Calculated properties

tetragonal ordered Na0.25Cs0.75Br0.25I0.25Cl0.5 in #123
functional: PET-OMat-S (machine-learned potential)
lowest optical phonon at the zone centre (negative if imaginary): -107.7 cm⁻¹

VZrC2 in P4/mmm, on the lattice of HfZrC2
functional: MACE-MPA-0 (machine-learned potential)
elastic constant C44: 111.4 GPa
Poisson's ratio (Hill average): 0.153
longitudinal speed of sound in a polycrystal: 6.803 km/s
transverse speed of sound in a polycrystal: 4.355 km/s
elastic Debye temperature: 607.4 K